- orthorhombic As2 Na3 Sc1 (space group Cmmm), at p = 2 GPa: PBEsol near-Fermi-level density of states (DOS, window half-width ≈ 0.2 eV) 0.325 states/eV per atom
- tetragonal C1 N1 Nb1 Zr1 (space group P4/mmm), (001) in-plane biaxial strain of +1%, no out-of-plane cell relaxation: r2SCAN+rVV10 near-Fermi-level density of states (DOS, window half-width ≈ 0.2 eV) 0.358 states/eV per atom, mean Fermi speed 8.016 10⁵ m/s
- B2 WMo (space group Pm-3m): LDA near-Fermi-level density of states (DOS, window half-width ≈ 0.2 eV) 0.561 states/eV per atom, mean Fermi speed 6.139 10⁵ m/s
- PdZnAl4 (space group I422), +2.4% biaxial strain in the (100) plane, other dimensions held: LDA near-Fermi-level density of states (DOS, window half-width ≈ 0.2 eV) 0.382 states/eV per atom